DFT results

- NaPb<sub>2</sub>YBr<sub>8</sub> in No. 10: HSE06 hybrid DFT computed electronic band gap 4.04 eV